DFT results

Q: What does r2SCAN meta-GGA give for PtZn$_{8}$ [I4/mmm, #139]?
A: The volume is 14.0 Å³ per atom.

Task: estimate the r2SCAN meta-GGA result for Cs$_{6}$TeSO$_{8}$F$_{2}$ [F$\bar{4}$3m, #216].
Answer: volume 24.8 Å³ per atom

Task: estimate the PET-MAD-S 1.6 (machine-learned potential) result for Nb4Ru8Li3In [Pm-3m].
Answer: volume 14.6 Å³ per atom

Q: What does DFT (PBEsol) give for Ba$_{8}$As$_{4}$SeS [F$\bar{4}$3m, #216]?
A: The volume is 43.4 Å³ per atom.

Q: What does rVV10 give for C2N2H5Cl [Cmc21]?
A: The volume is 10.8 Å³ per atom.

Q: What does PET-MAD-S 1.6 (machine-learned potential) give for Ag$_{2}$In$_{2}$Te$_{3}$S [C2, #5]?
A: The volume is 31.3 Å³ per atom.

Q: What does DFT (PBEsol) give for LaFe2Si [R3m]?
A: The volume is 17.4 Å³ per atom.

Q: What does DFT (PBEsol) give for Zr2Ti3Ge4 [P21/c]?
A: The volume is 16.7 Å³ per atom.

Q: What does DFT (PBEsol) give for Ti$_{6}$CoCu$_{5}$ [Cmm2, #35]?
A: The volume is 13.6 Å³ per atom.

Task: estimate the DFT (PBEsol) result for YSc$_{2}$Pd$_{3}$ [P4/mmm, #123].
Answer: volume 18.5 Å³ per atom

Q: What does DFT (PBEsol) give for PbN₃Br [P2₁/m, #11]?
A: The volume is 17.7 Å³ per atom.

Task: estimate the r2SCAN meta-GGA result for Fr$_{4}$K$_{2}$ICl$_{5}$ [P$\bar{3}$m1, #164].
Answer: volume 42.8 Å³ per atom

Q: What does SevenNet-l3i5 (machine-learned potential) give for RhAl8 [I4/mmm]?
A: The volume is 15.6 Å³ per atom.

Q: What does MACE-MPA-0 (machine-learned potential) give for Al3PAs2 [P63mc]?
A: The volume is 22.5 Å³ per atom.

Q: What does r2SCAN meta-GGA give for FeCo$_{2}$Al$_{3}$ [P4/mmm, #123]?
A: The volume is 11.4 Å³ per atom.

Q: What does DFT (PBEsol) give for NiCuAl$_{2}$ [Fm$\bar{3}$m, #225]?
A: The volume is 12.2 Å³ per atom.

Q: What does DFT (PBEsol) give for Sr$_{2}$Li$_{3}$AgAl$_{2}$Se$_{8}$ [P2, #3]?
A: The volume is 23.4 Å³ per atom.

Task: estimate the DFT (PBEsol) result for YNi$_{2}$Cu$_{4}$ [I4/mmm, #139].
Answer: volume 13.1 Å³ per atom

Q: What does DFT-LDA give for InGaS$_{3}$ [Cc, #9]?
A: The volume is 22.4 Å³ per atom.

Task: estimate the MACE-MPA-0 (machine-learned potential) result for TaWB$_{2}$ [Pm, #6].
Answer: volume 10.9 Å³ per atom

Q: What does MACE-MPA-0 (machine-learned potential) give for Zr$_{4}$V$_{8}$W$_{4}$CN$_{7}$ [Fmm2, #42]?
A: The volume is 12.1 Å³ per atom.

Q: What does SevenNet-0 (machine-learned potential) give for La$_{2}$Sc$_{2}$BiSb [I4mm, #107]?
A: The volume is 29.7 Å³ per atom.

Task: estimate the r2SCAN+D3(BJ) result for WSnS$_{4}$ [C2/m, #12].
Answer: volume 20.9 Å³ per atom

Task: estimate the DFT (PBEsol) result for ZnGaAlO4 [Imma].
Answer: volume 9.9 Å³ per atom

Task: estimate the r2SCAN meta-GGA result for RbKIn₂Sb₂H₂ [Pm, #6].
Answer: volume 30.1 Å³ per atom

Task: estimate the r2SCAN+D3(BJ) result for CuC4NH3I [P-1].
Answer: volume 12.6 Å³ per atom

Task: estimate the DFT (PBEsol) result for KAuC$_{2}$ [P4/mmm, #123].
Answer: volume 23.2 Å³ per atom

Q: What does vdW-DF2 give for Rb$_{5}$Cl$_{4}$I [C2/m, #12]?
A: The volume is 39.7 Å³ per atom.

Q: What does r2SCAN meta-GGA give for Y2ScZr3N6 [C2/m]?
A: The volume is 12.7 Å³ per atom.

Q: What does DFT (PBEsol) give for VCr$_{2}$Co$_{4}$Rh [I4/mmm, #139]?
A: The volume is 11.0 Å³ per atom.

Task: estimate the DFT (PBEsol) result for SnC$_{3}$Si$_{12}$ [Fmm2, #42].
Answer: volume 16.4 Å³ per atom

Task: estimate the r2SCAN meta-GGA result for Y$_{3}$IrCu$_{2}$Al$_{3}$ [P$\bar{6}$2m, #189].
Answer: volume 19.3 Å³ per atom